First-principles data

* TiFeCoAl [F-43m], (111) surface, no spin: r²SCAN (remark: may be polar) surface formation energy 3.41 J/m^2
* trigonal Sb1 Se6 Sn2 (10-11) surface [P-31m]: r2SCAN+rVV10 surface formation energy 0.33 J/m^2
* cubic Ba1 Hg1 (321) surface [Pm-3m]: r²SCAN surface formation energy 0.49 J/m^2
* hexagonal Ga2 Se4 Zr1 (10-16) surface [P6<sub>3</sub>/mmc]: r²SCAN surface formation energy 0.63 J/m^2
* orthorhombic B1 Nb1 W2 (131) surface [Cmcm]: PBEsol surface formation energy 3.69 J/m^2
* monoclinic Ca4 S1 Se4 Sn1 (201) surface [C2/m]: r²SCAN surface formation energy 0.43 J/m^2
* Sc15VRu8OsPt7 [Cm], (201) surface: r²SCAN surface formation energy 1.99 J/m^2
* SrLa2O4 [Pnma], (001) surface: r²SCAN surface formation energy 0.68 J/m^2
* LiRuAl2 [Fm-3m], (110) surface: r²SCAN surface formation energy 1.49 J/m^2
* trigonal C1 N2 U2 (0001) surface [P-3m1]: r²SCAN surface formation energy 1.09 J/m^2
* trigonal As2 C8 Hf7 Nb2 (0001) surface [P-3m1]: r2SCAN+rVV10 surface formation energy 0.27 J/m^2
* Zn2Be3Si5N10 [Pc], (120) surface: r²SCAN surface formation energy 2.32 J/m^2
* TiV2Tc2 [I4/mmm], (112) surface: r²SCAN surface formation energy 3.10 J/m^2
* TaIr7 [P-6m2], (20-21) surface: r²SCAN surface formation energy 2.80 J/m^2
* Zr2Be17 [R-3m], (12-32) surface: r2SCAN+rVV10 surface formation energy 2.89 J/m^2
* cubic ordered MgSe<sub>0.75</sub>S<sub>0.25</sub> (100) surface [Pm-3m]: r2SCAN+rVV10 surface formation energy 0.53 J/m^2
* ScNi4Si [Cccm], (130) surface, no spin: r²SCAN surface formation energy 2.12 J/m^2
* tetragonal As4 Be1 Ge2 Zn1 (211) surface [I-4]: r²SCAN surface formation energy 0.83 J/m^2
* orthorhombic mercuric sulfate (HgSO<sub>4</sub>) [Pmn2<sub>1</sub>], (010) surface: r²SCAN surface formation energy 0.30 J/m^2
* rhombohedral Au1 N4 Sc1 W2 (01-12) surface [R-3m]: r²SCAN surface formation energy 2.00 J/m^2
* tetragonal O8 P1 Sc2 V1 (100) surface [I-4m2]: r²SCAN surface formation energy 0.65 J/m^2
* rhombohedral Ba3 O4 Zn1 (0001) surface [R-3c]: r²SCAN (remark: may be polar) surface formation energy 0.75 J/m^2
* W4BeB4 [Amm2], (013) surface: r²SCAN surface formation energy 2.55 J/m^2
* Na3TaO4 [Pmn21], (230) surface: r²SCAN surface formation energy 0.43 J/m^2
* trigonal As3 Hf2 K1 (0001) surface [P-3m1]: r2SCAN+rVV10 surface formation energy 0.69 J/m^2
* orthorhombic magnesium aluminum oxide (MgAl<sub>2</sub>O<sub>4</sub>) [Imma], (100) surface: r²SCAN surface formation energy 1.98 J/m^2 [experiment: MgAl2O4 (spinel, Fd-3m): mean surface energy 1.8 J/m² (surface enthalpy, average over faces, derived indirectly, oxide melt solution calorimetry)]
* monoclinic Ir1 Mg6 O30 Sb1 Sn10 (010) surface [Cm]: r²SCAN surface formation energy 1.00 J/m^2
* rhombohedral Mg2 O6 Pb1 Zr1 (10-14) surface [R-3]: r²SCAN surface formation energy 1.30 J/m^2
* orthorhombic La2 Os1 (011) surface [Pnma]: r²SCAN surface formation energy 0.81 J/m^2
* tetragonal Al4 Zn3 Zr1 (101) surface [P4/mmm]: r²SCAN surface formation energy 1.19 J/m^2
* cubic K3 Na1 Se1 Sn2 (110) surface [Fd-3m]: r2SCAN+rVV10 surface formation energy 0.39 J/m^2
* orthorhombic Bi1 Li1 O6 S1 Zn1 (101) surface [Pnma]: PBEsol surface formation energy 0.36 J/m^2